Simulation summary

a Si dangling bond (backed by three Si) near the interface of Al2O3 on Si(001) (0.9 Å into the Si from interface 1, the upper (001) face of Si against Al2O3, total charge 0, reaction: Si-H + NH3 → Si-NH2 + H2) was studied in r2SCAN+rVV10 (remark: one path at one site in one model; an end point may not be fully relaxed; not checked against measurements), where its energy of the final state relative to the neutral passivated site alone and NH3 in the gas equals -0.15 eV.
Within PBEsol on HSE06 geometries, interstitial H (charge +1; 0.6 Å into the Si from the interface; nearest its centre are H at 0.0 Å, Si at 1.6 Å and Si at 1.6 Å) in a stack of SiO2 on (110) silicon (remark: atoms' shifts narrowly missed their lab check; one small model of the interface) is found to have an initial-state Si 2p binding-energy shift caused by the defect (mean over 2 atoms 4.0 Å from the defect's centre) of 0.42 eV and an initial-state Si 2p binding-energy shift caused by the defect (one atom 4.1 Å from the defect's centre) of 0.34 eV.